Computed values

| Crystal | System | Functional | Remark | Net Rh growth per cycle (100 °C) [atoms/nm²] | Net Rh growth per cycle (200 °C) [atoms/nm²] | Net Rh growth per cycle (300 °C) [atoms/nm²] | Net Rh growth per cycle (400 °C) [atoms/nm²] |
|---|---|---|---|---|---|---|---|
| Rh thermal ALD process Rh(CH₂CHCH₂)₃/CH₃CH₂I/H₂ on Rh(111) | doses: 10 Pa for 2 s then 100 Pa for 10 s then 100 Pa for 10 s, with 5 s purges | a mean-field microkinetic model on optB88-vdW//rev-vdW-DF2 (worse than guessing on published processes) | this model missed its lab check; the model has no sink for the precursor's carbon, so any that stays limits growth; self-limited growth | 0.64 | 1.3 | 1.3 | 1.3 |